At the transition-state theory on r2SCAN+rVV10 level, the reaction O-W(NtBu)2(NMe2)* + NH3 → O-W(NtBu)2(NH2)* + HNMe2 (co-reactant's ligand exchange; following O-H* + W(NtBu)2(NMe2)2 → O-W(NtBu)2(NMe2)* + HNMe2; the grafted W is bonded to one O of the surface) on hydroxylated α-cristobalite SiO2(101) (single silanols, 4.9 OH/nm²) (1.63 nm² cell) (remark: this method missed its lab check on barriers; a higher saddle may lie on the way; the products lie above the transition state) shows a log10 surface reaction rate constant (s⁻¹, from the adsorbed state, 300 °C) of 3.8 and a log10 surface reaction rate constant (s⁻¹, from the adsorbed state, 400 °C) of 4.9.